Calculations on 1L-MoSSe (Se side down)/VS2 with r²SCAN+rVV10 yield an unrelaxed interfacial cleavage energy of 0.347 J/m^2, an interlayer distance of 3.25 Å, a WF of the contact of 5.69 eV and a vacuum level with the sheet relative to that without it of 0.373 eV.
Calculations on monolayer GaSe on VSe2 with r²SCAN+rVV10 yield an unrelaxed interfacial cleavage energy of 0.247 J/m^2, an interlayer distance of 3.52 Å, a WF of the contact of 5.22 eV and a vacuum level with the sheet relative to that without it of -0.159 eV.
With r²SCAN+rVV10, we obtain for 1L-Sb2Te3/HfTe2 an unrelaxed interfacial cleavage energy of 0.248 J/m^2, an interlayer distance of 3.59 Å, a WF of the contact of 4.86 eV and a vacuum level with the sheet relative to that without it of -0.0565 eV.
With r²SCAN+rVV10, we obtain for 1L-ZrNCl/HfN(100) an unrelaxed interfacial cleavage energy of 1.48 J/m^2, an interlayer distance of 2.71 Å, a WF of the contact of 2.26 eV and a vacuum level with the sheet relative to that without it of 2.20 eV.